Simulation summary

[r2SCAN+rVV10] bare Ru(0001) surface, band of the Si-C stretch of CH3 bonded to Si (mixed with the rock of CH3 bonded to Ru and Si; one mode per cell) at the reacting site before the step Cl* + SiMe3* → SiMe3Cl (earlier: SiMe3Cl dissociates at its bond to Cl), 1.0 nm² cell (remark: such values missed their lab check in r2SCAN+rVV10): harmonic vibrational wavenumber ν̃ = 666 cm-1
[rev-vdW-DF2] α-cristobalite SiO2(101) with 4.9 NH2 per nm², band of the symmetric N-H stretch of weakly hydrogen-bonded NH2 bonded to Si (the lower in wavenumber of 2 such; 4 modes per cell), 1.6 nm² cell (remark: such values missed their lab check in r2SCAN+rVV10; one of several forms of this termination): mean harmonic wavenumber weighted by IR intensity = 3305 cm-1
[HSE06 at r2SCAN's lattice] monoclinic HfO2 (P21/c, No. 14), silicon substitutional on hafnium paired with a tantalum substitutional on hafnium (Si_Hf–Ta_Hf), charge +1, C1 symmetry, local vibrational mode: the highest of 2, mainly a stretch of O-Si (remark: its lab check passed, but had no case like this): ω_harm = 947 cm-1
[HSE06 at r2SCAN's lattice] wurtzite GaN (P63mc), interstitial H next to interstitial N, charge 0, C1 symmetry, local vibrational mode: the highest of 8, mainly a stretch of N-H: ω_harm = 3323 cm-1
[r2SCAN+rVV10] β-Si3N4(0001) with 6.0 NH2/nm² and 6.0 NH/nm², band of the Si-N stretch of NH2 bonded to Si (mixed with the motion of the slab's own bonds; 2 modes per cell) at the reacting site before the step N-MoF5* + NH3 → N-MoF4(NH2)* + HF (earlier: MoF6 binds at N-H and loses F as HF; one surface proton had also moved), 1.5 nm² cell (remark: such values missed their lab check in r2SCAN+rVV10): mean harmonic wavenumber weighted by IR intensity = 866 cm-1, harmonic freq. (deuterated, H → D) = 822 cm-1
[PBEsol at r2SCAN's lattice] GaInO4Zn (P2/m, No. 10), nitrogen substitutional on oxygen paired with an indium-site vacancy (N_O–V_In), Ga and Zn ordered in rows, charge +2, C1 symmetry, local vibrational mode: the highest of 3 (remark: its lab check passed, but had no case like this): ω_harm = 1247 cm-1
[RPBE at r2SCAN's lattice] zincblende Si0.5Ge0.5, hydrogen interstitial (H_i), an ordered alloy, charge -1, C3v symmetry, local vibrational mode: the highest of 3, mainly a stretch of Si-H (remark: rough, as the stretch pulls hard on its neighbours): vibrational wavenumber in the harmonic approximation using a cell with 64 sites and a single k point = 1404 cm-1
[r2SCAN+rVV10] Si(100)-(2×1), with one OH and one H on each dimer, and every OH on the same side of the row, gain peak (mostly the antisymmetric deformation of CH3 bonded to Si) in the infrared difference spectrum (after less before, reacting groups only, field normal to the surface, 20 cm-1 line width) of the step O-H* + SiMe3(NMe2) → O-SiMe3* + HNMe2, 1.2 nm² cell (remark: the product may have lower forms): harmonic vibrational wavenumber ν̃ = 1448 cm-1
[HSE06 at r2SCAN's lattice] alpha-Al2O3 (R-3c, No. 167), carbon substitutional on aluminum paired with a carbon substitutional on oxygen (C_Al–C_O), charge -3, C1 symmetry, local vibrational mode: the only one, mainly a stretch of C-C (remark: its lab check passed, but had no case like this): ω_harm = 1975 cm-1
[rev-vdW-DF2] hydroxylated bixbyite In2O3(111), with 3.4 bridging OH per nm², band of the skeletal bend at OH bonded to three In (mixed with the skeletal bend at In bonded to six O; one mode per cell) at the reacting site after the step O-H* + HfCl4 → O-HfCl3* + HCl, 1.8 nm² cell (remark: such values missed their lab check in r2SCAN+rVV10; noisy force constants; the product may have lower forms; less sure, as it couples to atoms that were held): harmonic vibrational wavenumber ν̃ = 386 cm-1
[ωB97X-D3(BJ)] gaseous PbF3⁺, singlet, cation of: lead trifluoride: harmonic vibrational frequency of mode 1 of 6 (ascending order) = 82 cm-1, harmonic vibrational frequency of mode 2 of 6 (ascending order) = 87 cm-1, harmonic vibrational frequency of mode 3 of 6 (ascending order) = 131 cm-1, harmonic vibrational frequency of mode 4 of 6 (ascending order) = 641 cm-1, harmonic vibrational frequency of mode 5 of 6 (ascending order) = 669 cm-1, harmonic vibrational frequency of mode 6 of 6 (ascending order) = 670 cm-1
[ωB97X-D3(BJ)] gaseous Hf(SH)⁻, singlet, rearranged, anion of: (sulfanyl)hafnium: harmonic vibrational frequency of mode 1 of 3 (ascending order) = 331 cm-1, harmonic vibrational frequency of mode 2 of 3 (ascending order) = 480 cm-1, harmonic vibrational frequency of mode 3 of 3 (ascending order) = 1486 cm-1